| formula | system | theory | remark | result |
|---|---|---|---|---|
| Si(111), with one H on each top Si atom, then modified (added HCl: 5.2 per nm²) | recoil ejection of Cl from the surface, kick along the outward normal to the Cl atom, which has 1 Cl-Si bond to the surface and is outermost, 1.15 nm² cell at 0 K | r2SCAN+rVV10 on r2SCAN geometries | the same calculation in r2SCAN missed its lab check on differences between elements' cohesive energies | single-point removal energy of neutral Cl with no geometry optimization 4.53 eV |
| rearranged form of bare monoclinic HfO2(001) | recoil ejection of O from the surface, kick 25° from the outward normal at a random open azimuth to the O atom, which has 2 O-Hf bonds to the surface and is outermost, 1.06 nm² cell at 0 K | r2SCAN+rVV10 on r2SCAN geometries | not checked against measurements | single-point removal energy of neutral O with no geometry optimization 9.76 eV |
| rearranged amorphous Si₃N₄ with NH₂ and NH groups | recoil ejection of Si(NH2) from the surface, entire Si(NH₂) fragment knocked perpendicularly away from the surface, initially held by 3 Si–N bonds with its Si atom 2.25 Å lower than the highest atom, lateral cell area 1.16 nm², 0 K | RPBE on r2SCAN geometries | not checked against measurements; a learned potential made the glass | neutral Si(NH₂) removal energy at frozen geometry 11.15 eV |
| Si0.5Ge0.5(100)-(2×1), with one H on each dimer atom, then modified (added HF: 4.9 per nm²) | recoil ejection of F from the surface, kick along the outward normal to the F atom, which has 1 F-Si bond to the surface and is outermost, 1.22 nm² cell at 0 K | RPBE on r2SCAN geometries | not checked against measurements | single-point removal energy of neutral F with no geometry optimization 6.42 eV |
| amorphous SiO2 with 4.1 Si-CH3 per nm² | recoil ejection of CH3 from the surface, CH₃ recoiling as a unit along the outward normal, bound to the surface by 1 C–Si bond, its C initially 0.82 Å below the uppermost atom, 1.45 nm² supercell at 0 K | HSE06 on r2SCAN geometries | not checked against measurements; a learned potential made the glass | neutral CH₃ removal energy at frozen geometry 4.51 eV |
| fluorinated α-Al2O3(0001), with 15.3 bridging F per nm² | recoil ejection of F from the surface, primary knock-on atom F in the topmost position, 2 F–Al bonds to the slab, directed along the normal toward vacuum, 1.37 nm² cell, 0 K | PBEsol on r2SCAN geometries | not checked against measurements | single-point removal energy of neutral F with no geometry optimization 7.97 eV |
| MoS₂ in the monolayer limit | recoil ejection of S from the surface, kick 50° from the outward normal at a random open azimuth to the S atom, which has 3 S-Mo bonds to the surface and is outermost, 1.40 nm² cell at 0 K | RPBE on r2SCAN geometries | not checked against measurements | single-point removal energy of neutral S with no geometry optimization 5.38 eV |
| initially bare TiN(100), then modified (N replaced by 3 F: 5.6 per nm²) | recoil ejection of F from the surface, 0.71 nm² slab at 0 K, F launched along the outward normal from 0.02 Å below the top atom, 1 bond to substrate Ti | r2SCAN+rVV10 on r2SCAN geometries | not checked against measurements | single-point removal energy of neutral F with no geometry optimization 6.27 eV |
| initially clean Ru(0001) with 1.3 Cl atoms added per nm² | recoil ejection of Cl from the surface, primary knock-on atom Cl in the topmost position, 3 Cl–Ru bonds to the slab, directed along the normal toward vacuum, 0.76 nm² cell, 0 K | PBEsol on r2SCAN geometries | the same calculation in r2SCAN missed its lab check on differences between elements' cohesive energies | single-point removal energy of neutral Cl with no geometry optimization 4.28 eV |
| clean GaAs(110) | recoil ejection of As from the surface, kick 25° from the outward normal at a random open azimuth to the As atom, which has 3 As-Ga bonds to the surface and is outermost, 1.35 nm² cell at 0 K | DFT-r2SCAN | not checked against measurements | single-point removal energy of neutral As with no geometry optimization 5.75 eV |
| clean In₀.₅Ga₀.₅As(110) | recoil ejection of As from the surface, kick along the outward normal to the As atom, which has 2 As-In and 1 As-Ga bonds to the surface and is outermost, 1.46 nm² cell at 0 K | PBEsol on r2SCAN geometries | not checked against measurements | single-point removal energy of neutral As with no geometry optimization 5.47 eV |
| fluorinated (1̄11) surface of monoclinic ZrO₂ with 18.0 fluorine atoms per square nanometer | recoil ejection of O from the surface, O recoil perpendicular to and away from the surface, site 1.89 Å below the outermost atom, 3 O–Zr surface bonds, cell area 1.33 nm², 0 K | RPBE on r2SCAN geometries | not checked against measurements | single-point removal energy of neutral O with no geometry optimization 8.74 eV |
| amorphous Si2N2O with 1.7 NH2, 3.4 OH and 3.4 NH per nm² | recoil ejection of NH2 from the surface, NH₂ recoiling as a unit along the outward normal, bound to the surface by 1 N–Si bond, its N initially 0.66 Å below the uppermost atom, 1.18 nm² supercell at 0 K | HSE06 on r2SCAN geometries | not checked against measurements; a learned potential made the glass | neutral NH₂ removal energy at frozen geometry 5.04 eV |